Crystal, Case, Method, Remark, ⁶⁷Zn quadrupole coupling C_Q (eQV_zz/h) [MHz]
amorphous InGaZnO4 quenched at 270 K/ps, "Zn atom (bonded to 4 O at 1.99 to 2.05 Å), defect-free quenched configuration #4", HSE06 on r2SCAN geometries, such values missed their lab check; a learned potential made the glass, 23.0